DFT results

Calculations on CdP₄ (space group P2₁/c) with DFT (r2SCAN) yield a strongest infrared line of 135 cm-1, a strongest infrared line's intensity of 138 km/mol, a total infrared intensity of 650 km/mol and a highest polar longitudinal frequency of 462 cm-1.
With r2SCAN+rVV10, we obtain for CdCuAgGeSe₄ (space group I4̄) (at a temperature of 300 K) a cubic forces at classical thermal displacements percent of harmonic of 23, a four phonon percent of heat carrying phonons scattering of 30 and a tunnelling percent of conductivity of 11.
With DFT (r2SCAN), we obtain for CaSc2ZrO6 (space group R3) a refractive indices for light polarised (across c) of 2.064 and a refractive indices for light polarised (along c) of 1.997.
With DFT (r2SCAN), we obtain for ordered PtSe₀.₅S₀.₅ (space group P4̄m2) a mean phonon frequency (Pt) of 124 cm-1, a mean phonon frequency (Se) of 227 cm-1 and a mean phonon frequency (S) of 352 cm-1.
Calculations on MnGe2O6 (space group P42/mnm) with r2SCAN+U yield an energy above hull of 0.0 meV/atom and a density of 5.87 g/cm³.
Calculations on p-type transport in AuTeI (space group P2₁/c) with HSE06 with spin–orbit coupling yield a Seebeck coefficient at 900 K (doping 1e+18 per cm³) of 556 μV/K, a Seebeck coefficient at 900 K (doping 1e+19 per cm³) of 486 μV/K, a Seebeck coefficient at 900 K (doping 1e+20 per cm³) of 293 μV/K and a Seebeck coefficient at 900 K (doping 1e+21 per cm³) of 125 μV/K.
With r2SCAN+rVV10, we obtain for CaZnTe₂O₆ (space group C2/c) (remark: without LO-TO splitting) a highest zone-center phonon of 810 cm-1.
Calculations on p-type transport in ordered Sn₀.₅Ge₀.₅Te (space group Pm) with r2SCAN with spin–orbit coupling (remark: The undoped crystal's own electrons and holes change the coefficient by 10 μV/K or more up to 10¹⁸ per cm³ at 300 K, up to 10¹⁹ at 600 K and up to 10¹⁹ at 900 K, and the second set's often at heavier doping and lower temperature too. Those values hang on the gap, and on giving electrons and holes the same relaxation time. r2SCAN usually makes a gap too narrow. HSE06 gives these bands a gap of 0.16 eV) yield a Seebeck coefficient at 600 K (doping 1e+19 per cm³) of 243 μV/K, a Seebeck coefficient at 600 K (doping 1e+20 per cm³) of 176 μV/K and a Seebeck coefficient at 600 K (doping 1e+21 per cm³) of 62 μV/K.
With r2SCAN+rVV10 and r2SCAN, we obtain for CaHPO₃·H₂O (space group P2₁/c) a strongest infrared line of 3442 cm-1, a strongest infrared line's intensity of 1501 km/mol, a total infrared intensity of 6660 km/mol and a highest polar longitudinal frequency of 3494 cm-1.
Calculations on FeTaP (space group Pnma) with PBEsol with spin–orbit coupling yield a resistivity at 300 K of 52 μΩ cm.
Calculations on Rh₂BaP₂ (space group I4/mmm) with DFT (r2SCAN) yield a mean linear thermal expansion (100 K) of 9.2 ppm/K, a mean linear thermal expansion (200 K) of 12.3 ppm/K, a mean linear thermal expansion (300 K) of 13.3 ppm/K, a mean linear thermal expansion (400 K) of 13.8 ppm/K, a mean linear thermal expansion (500 K) of 14.1 ppm/K and a mean linear thermal expansion (700 K) of 14.5 ppm/K.
Calculations on electrons in YScO3 (space group Pnma) with HSE06 with spin–orbit coupling yield a Seebeck coefficient at 900 K (doping 1e+18 per cm³) of -866 μV/K, a Seebeck coefficient at 900 K (doping 1e+19 per cm³) of -667 μV/K, a Seebeck coefficient at 900 K (doping 1e+20 per cm³) of -469 μV/K and a Seebeck coefficient at 900 K (doping 1e+21 per cm³) of -271 μV/K.
Calculations on Al₆B₅O₁₅F₃ (space group P6₃/m) with DFT (r2SCAN) yield a static dielectric constant of 6.
Calculations on Al₂Y₃ (space group P4₂/mnm) with DFT (r2SCAN) yield a rms displacement at 298 K (Y, c) of 0.092 Å, a rms displacement at 298 K (Y, perpendicular to c) of 0.093 Å, a rms displacement at 298 K (Al, c) of 0.102 Å and a rms displacement at 298 K (Al, perpendicular to c) of 0.092 Å.
Calculations on TlPrMo2O8 (space group P4/nnc) with DFT (r2SCAN) (remark: without LO-TO splitting) yield a highest zone-center phonon of 937 cm-1.
Calculations on Al₂SrSi₂O₈ (space group C2/c) (at a temperature of 300 K) with DFT (r2SCAN) yield a median free path (heat carriers) of 1.9 nm, a median speed (heat carriers) of 2.1 km/s and a median lifetime (heat carriers) of 1.0 ps.
With DFT (r2SCAN), we obtain for SnCdNa₂S₄ (space group I4̄) a refractive indices for light polarised (across c) of 2.060 and a refractive indices for light polarised (along c) of 2.057.
With DFT (r2SCAN), we obtain for TaBaF₇ (space group Pa3̄) a mean on site force constant (Ba) of 84 N/m, a mean on site force constant (Ta) of 725 N/m and a mean on site force constant (F) of 147 N/m.
Calculations on p-type transport in ordered MgSiAs₀.₅P₁.₅ (space group C2) with r2SCAN with spin–orbit coupling yield a Seebeck coefficient at 300 K (doping 1e+18 per cm³) of 423 μV/K, a Seebeck coefficient at 300 K (doping 1e+19 per cm³) of 244 μV/K, a Seebeck coefficient at 300 K (doping 1e+20 per cm³) of 155 μV/K and a Seebeck coefficient at 300 K (doping 1e+21 per cm³) of 94 μV/K.
With HSE06 with spin–orbit coupling, we obtain for holes in Ge3(PO4)F3 (space group P1) a Seebeck coefficient at 300 K (doping 1e+18 per cm³) of 601 μV/K, a Seebeck coefficient at 300 K (doping 1e+19 per cm³) of 404 μV/K, a Seebeck coefficient at 300 K (doping 1e+20 per cm³) of 217 μV/K and a Seebeck coefficient at 300 K (doping 1e+21 per cm³) of 99 μV/K.
With DFT (r2SCAN), we obtain for YMn2Ge2 (space group I4/mmm) a formation energy of -0.6 eV/atom.
With DFT (r2SCAN), we obtain for Cu₂SiSe₃ (space group Cc) (remark: without LO-TO splitting) a highest zone-center phonon of 429 cm-1.
Calculations on LiErO2 (space group I41/amd) with DFT (r2SCAN) (remark: has imaginary modes; without LO-TO splitting) yield a highest zone-center phonon of 522 cm-1.
With DFT (r2SCAN), we obtain for TiBi₃Ag₃S₈ (space group R3̄m) (remark: has imaginary modes) a most imaginary phonon frequency of -57 cm-1 and a highest phonon frequency of 286 cm-1.